We ran r²SCAN on AgZn2Al2 (R-3m) and found that its CIELAB lightness is 93, its a* value is 1, its yellowness (b*) is 0.00 and its chroma in the CIE L*a*b* colour space is 1. We ran r2SCAN+U on Mn3SiO4F2 (Pnma) and found that its electron effective mass for density of states calculations is 0.45 mₑ, its effective density of states in the conduction band at 300 K is 7.5e+18 cm⁻³, its energy difference from the first conduction band to the next with the same spin is 1.27 eV, its valence-band hole effective mass is 4.3 mₑ, its valence-band density-of-states effective mass is 5.5 mₑ and its effective density of states in the valence band at 300 K is 3.2e+20 cm⁻³. When C22H12S2 (P1) is calculated with HSE06, the calculated bandgap energy is 1.88 eV. We ran r²SCAN on Rh3Pd (P4/mmm) and found that its volume is 14.0 A^3/atom.